crystal  symmetry  system  theory  remark  relative energy taking the Cm atomic ordering with 33% unlike-species pairs as zero [meV atom⁻¹]
monoclinic In3NAsSb  No. 8  Cm order with 67% unlike pairs  DFT-HSE06  doubtful: it includes the strain energy of another functional's geometry  -72.18
Sr3Au2Sn3Pb  P-1  P1 order with 0% unlike pairs  HSEsol  doubtful: it includes the strain energy of another functional's geometry  -0.585